Calculated properties

| Formula | Functional | Remark | Result |
|---|---|---|---|
| Fm$\bar{3}$m ytterbium(100)/Pnma cobalt monoboride (210) stack | r²SCAN+rVV10 | - | work of separation W$_{sep}$ 3.06 J m-2; shortest interatomic distance across the interface 2.60 Å; work function difference (Yb minus CoB) -2.67 eV |
| P21/c TaON(100) on P21 HfZrO4(001) [ferroelectric hafnia (100)] | r²SCAN+rVV10 | - | work of separation W$_{sep}$ 3.16 J m-2; shortest interatomic distance across the interface 2.01 Å; dipole-induced potential shift at the interface 0.568 eV |
| C2/m cobalt monogermanide (001)/C2/m Ni$_{3}$Sn$_{4}$(20$\bar{1}$) stack | r²SCAN+rVV10 | - | work of separation W$_{sep}$ 2.75 J m-2; shortest interatomic distance across the interface 2.33 Å; work function difference (CoGe minus Ni$_{3}$Sn$_{4}$) -0.209 eV |
| Fm$\bar{3}$m aluminum(100)/Fm$\bar{3}$m erbium arsenide (100) stack | r²SCAN+rVV10 | - | work of separation W$_{sep}$ 1.17 J m-2; shortest interatomic distance across the interface 2.56 Å; work function difference (Al minus ErAs) 0.291 eV |
| C2/c Ba2ZnO3(001) on P4mm BaTiO3(100) | r²SCAN+rVV10 | - | work of separation W$_{sep}$ 2.44 J m-2; shortest interatomic distance across the interface 1.82 Å; dipole-induced potential shift at the interface -2.80 eV |
| P42/mnm SnO2(100) on P42/mnm MgSb2O6(001), fit 3 | r²SCAN+rVV10 | - | work of separation W$_{sep}$ 1.33 J m-2; shortest interatomic distance across the interface 1.97 Å; dipole-induced potential shift at the interface 1.30 eV |
| Amm2 barium titanate (010)/F$\bar{4}$3m zinc selenide (110) stack | r²SCAN+rVV10 | - | work of separation W$_{sep}$ 1.04 J m-2; shortest interatomic distance across the interface 2.01 Å; dipole-induced potential shift at the interface -1.86 eV |
| Pnma barium bromide (001)/R$\bar{3}$m GST124(0001) stack | r²SCAN+rVV10 | - | work of separation W$_{sep}$ 0.242 J m-2; shortest interatomic distance across the interface 3.41 Å; dipole-induced potential shift at the interface 0.146 eV |
| C2/m niobium diantimonide (001)/Im$\bar{3}$m tungsten(110) stack | r²SCAN+rVV10 | - | work of separation W$_{sep}$ 4.31 J m-2; shortest interatomic distance across the interface 2.61 Å; work function difference (NbSb$_{2}$ minus W) -1.25 eV |
| I41/amd Sn(101) on P63/mmc Zr(0001), fit 4 | r²SCAN+rVV10 | - | work of separation W$_{sep}$ 3.08 J m-2; shortest interatomic distance across the interface 3.06 Å; work function difference (Sn minus Zr) 0.00147 eV |
| Fm$\bar{3}$m ceria(111)/Fm$\bar{3}$m magnesium selenide (100) stack | r²SCAN+rVV10 | - | work of separation W$_{sep}$ 0.530 J m-2; shortest interatomic distance across the interface 2.11 Å; dipole-induced potential shift at the interface -0.627 eV |
| P6$_{3}$/mmc nickel antimonide (10$\bar{1}$1)/Fm$\bar{3}$m aluminum(100) stack | r²SCAN+rVV10 | - | work of separation W$_{sep}$ 2.96 J m-2; shortest interatomic distance across the interface 2.39 Å; work function difference (NiSb minus Al) 0.115 eV |
| I4/mcm Cr$_{5}$B$_{3}$(101)/P6$_{4}$22 tantalum disilicide (0001) stack | r²SCAN+rVV10 | - | work of separation W$_{sep}$ 4.91 J m-2; shortest interatomic distance across the interface 2.08 Å; work function difference (Cr$_{5}$B$_{3}$ minus TaSi$_{2}$) 0.266 eV |
| P6$_{3}$/mmc AuSn(10$\bar{1}$0)/C2/c strontium dialuminate (100) stack | r²SCAN+rVV10 | this method failed a lab check: work of separation | work of separation W$_{sep}$ 0.629 J m-2 |
| Pm$\bar{3}$m thorium monotelluride (110)/P6$_{3}$/mmc copper scandium oxide (11$\bar{2}$0) stack | r²SCAN+rVV10 | this method failed a lab check: work of separation | work of separation W$_{sep}$ 1.57 J m-2 |
| P4/nmm LaOF(001) on Pa-3 ZnSe2(100) | r²SCAN+rVV10 | - | work of separation W$_{sep}$ 0.728 J m-2; shortest interatomic distance across the interface 2.12 Å; dipole-induced potential shift at the interface -0.838 eV |
| P6$_{3}$/mmc manganese arsenide (10$\bar{1}$0)/Pbam Bi$_{2}$Al$_{4}$O$_{9}$(010) stack | r²SCAN+rVV10 | this method failed a lab check: work of separation | work of separation W$_{sep}$ 0.240 J m-2 |
| Fm$\bar{3}$m strontium fluoride (111)/P4$_{2}$/nmc zirconia(101) stack | r²SCAN+rVV10 | - | work of separation W$_{sep}$ 0.989 J m-2; shortest interatomic distance across the interface 2.11 Å; dipole-induced potential shift at the interface -1.29 eV |
| Pa$\bar{3}$ copper disulfide (100)/P6$_{3}$mc indium nitride (10$\bar{1}$0) stack | r²SCAN+rVV10 | this method failed a lab check: work of separation | work of separation W$_{sep}$ 1.15 J m-2 |
| Pnnm ruthenium diantimonide (101)/Ia$\bar{3}$ scandium oxide (100) stack | r²SCAN+rVV10 | - | work of separation W$_{sep}$ 1.17 J m-2; shortest interatomic distance across the interface 2.10 Å; dipole-induced potential shift at the interface 1.82 eV |
| Fm$\bar{3}$m platinum(111)/P4/mbm Nb$_{3}$B$_{2}$(110) stack | r²SCAN+rVV10 | - | work of separation W$_{sep}$ 6.00 J m-2; shortest interatomic distance across the interface 2.61 Å; work function difference (Pt minus Nb$_{3}$B$_{2}$) 0.943 eV |
| F-43m SiGe(110) on R-3c LaAlO3(10-14) | r²SCAN+rVV10 | - | work of separation W$_{sep}$ 1.94 J m-2; shortest interatomic distance across the interface 1.75 Å; dipole-induced potential shift at the interface 2.59 eV |
| Fm$\bar{3}$m platinum(111)/P$\bar{3}$m1 BaMg$_{2}$Sb$_{2}$(0001) stack | r²SCAN+rVV10 | this method failed a lab check: work of separation | work of separation W$_{sep}$ 2.28 J m-2 |
| Pnnm iron diselenide (101)/P$\bar{3}$m1 CaCd$_{2}$P$_{2}$(10$\bar{1}$1) stack | r²SCAN+rVV10 | - | work of separation W$_{sep}$ 0.542 J m-2; shortest interatomic distance across the interface 2.74 Å; dipole-induced potential shift at the interface 0.322 eV |
| Fd$\bar{3}$m magnesium aluminate (110)/F$\bar{4}$3m indium phosphide (110) stack | r²SCAN+rVV10 | - | work of separation W$_{sep}$ 1.11 J m-2; shortest interatomic distance across the interface 2.16 Å; dipole-induced potential shift at the interface -0.390 eV |
| Fm$\bar{3}$m niobium nitride (100)/Fm$\bar{3}$m copper(111) stack, fit 2 | r²SCAN+rVV10 | - | work of separation W$_{sep}$ 2.05 J m-2; shortest interatomic distance across the interface 2.13 Å; work function difference (NbN minus Cu) -1.94 eV |
| F$\bar{4}$3m gallium antimonide (110)/P$\bar{4}$3m copper vanadium selenide (110) stack | r²SCAN+rVV10 | - | work of separation W$_{sep}$ 0.674 J m-2; shortest interatomic distance across the interface 2.33 Å; dipole-induced potential shift at the interface 0.299 eV |
| I4/mmm WSi2(001) on P213 CoSi(100) | r²SCAN+rVV10 | - | work of separation W$_{sep}$ 4.18 J m-2; shortest interatomic distance across the interface 2.15 Å; work function difference (WSi$_{2}$ minus CoSi) 0.143 eV |
| P-4m2 InGaSb2(001) [zincblende (100)] on P21/c TaON(11-1) | r²SCAN+rVV10 | - | work of separation W$_{sep}$ 0.604 J m-2; shortest interatomic distance across the interface 1.92 Å; dipole-induced potential shift at the interface 0.314 eV |
| P6$_{3}$/mmc copper scandium oxide (10$\bar{1}$0)/R$\bar{3}$m CuRhO$_{2}$(10$\bar{1}$1) stack, fit 2 | r²SCAN+rVV10 | - | work of separation W$_{sep}$ 2.56 J m-2; shortest interatomic distance across the interface 1.81 Å; dipole-induced potential shift at the interface -1.02 eV |
| Fm$\bar{3}$m gold(111)/I4$_{1}$/a zirconium germanate (001) stack | r²SCAN+rVV10 | this method failed a lab check: work of separation | work of separation W$_{sep}$ 0.551 J m-2 |
| F-43m CdS(110) on I-43m Li3NbO4(110) | r²SCAN+rVV10 | - | work of separation W$_{sep}$ 0.539 J m-2; shortest interatomic distance across the interface 2.23 Å; dipole-induced potential shift at the interface 0.843 eV |